Calculated properties

| Crystal | Symmetry | Case | Functional | Remark | p contribution to the site's PAW-sphere spin magnetisation [electrons] |
|---|---|---|---|---|---|
| β-Si3N4 | P63/m | Au on Si's site, charge +1, spin 1, about C1 symmetry, nucleus: N with 3 Si at 1.76 to 1.77 Å, 2.5 Å from the atom with the most spin | HSE06 | - | 0.165 |
| monoclinic ZrO2 | P21/c | Cu on Zr's site, charge +1, spin 1, about C1 symmetry, nucleus: O with 3 Zr at 2.08 to 2.19 Å and 1 O at 2.30 Å, 4.96 Å from the atom with the most spin | HSE06 | a lower, rearranged state exists | 0.200 |
| α-quartz silica | - | carbon replacing oxygen next to gallium replacing silicon, charge -1, spin 1, about C1 symmetry, nucleus: O with 1 Si at 1.57 Å and 1 Ga at 1.82 Å, 2.97 Å from the atom with the most spin | HSE06 | - | 0.015 |
| cubic indium oxide | - | missing indium atom, charge +1, spin 1, on the In site with 6 O at a mean 2.19 Å, about C1 symmetry, nucleus: O with 3 In at 2.07 to 2.13 Å, 2.98 Å from the atom with the most spin | HSE06 | a lower, rearranged state exists; the state is in doubt | 0.031 |
| 4H-silicon carbide | P6_3mc | nitrogen interstitial next to the oxygen interstitial, 4H polytype, charge 0, spin 1/2, about Cs symmetry, nucleus: O with 1 C at 1.36 Å and 3 Si at 1.81 to 2.10 Å, part of the defect, 2.11 Å from the atom with the most spin | HSE06 | this charge is never the stable one | 0.065 |
| magnesium oxide (MgO) | - | hydrogen interstitial next to the hydrogen interstitial, charge -1, spin 1/2, about D2h symmetry, nucleus: O with 6 Mg at 2.05 to 2.19 Å and 1 H at 2.21 Å, 2.21 Å from the atom with the most spin, mean of 4 alike | HSE06 | this charge is never the stable one | 0.035 |
| ordered Hf0.5Zr0.5O2 | Pc | iron replacing hafnium, polar orthorhombic phase, Hf and Zr in alternate (001) planes, charge -1, spin 5/2, about C1 symmetry, nucleus: O with 1 Fe at 1.97 Å, 1 Hf at 2.14 Å and 1 Zr at 2.14 Å, 1.97 Å from the atom with the most spin | HSE06 | - | 0.113 |
| monoclinic gallium oxide | - | zinc replacing gallium, charge +1, spin 1, on the Ga site with 4 O at a mean 1.84 Å, about Cs symmetry, nucleus: O with 2 Ga at 1.91 to 2.04 Å and 1 Zn at 2.01 Å, with the most spin, mean of 2 alike | HSE06 | - | 0.592 |